DFT results

## initially bare bixbyite In2O3(111), after replacing 10.1 O per nm² by S, 1.78 nm² cell
r2SCAN+rVV10 results
remark: a rebuilt layer, which a real surface needn't reach; from a provisional projection
mean S-In ICOHP (added S bonded to 3 In): -4.34 eV
mean S-In bond order ICOBI (added S bonded to 3 In): 0.67